Simulation summary

When amorphous silicon zirconium oxynitride (Zr/(Si+Zr) = 0.12, N/(N+O) = 0.83) is calculated with r2SCAN with HSE06's shift (remark: a learned potential made the glass), the calculated optical band gap (Tauc) is 3.577 eV and the refractive index at a wavelength of 633 nm is 2.062.

We ran r2SCAN with HSE06's shift on a-Ge₀.₄₄Se₀.₃₅As₀.₂₁ (remark: a learned potential made the glass; this method failed a lab check: Tauc gap, between like materials) and found that its calculated optical band gap (Tauc) is 0.680 eV.